Calculated properties

crystal, case, functional, remark, isotropic ¹⁴N hyperfine coupling a [MHz], axial ¹⁴N hyperfine coupling b (A∥ = a + 2b) [MHz], quadrupole coupling eQVzz/h of ¹⁴N [MHz], net spin on the atom (in its Voronoi cell) [electrons]
aluminum nitride, "calcium–germanium defect pair (Ca_Al–Ge_Al), charge -1, spin 1/2, about C1 symmetry, nucleus: N with 3 Al at 1.88 to 1.90 Å and 1 Ge at 2.00 Å, 2.0 Å from the atom with the most spin", PBEsol on HSE06 geometries, this charge is never the stable one, 69.6, 5.40, 1.52, 0.130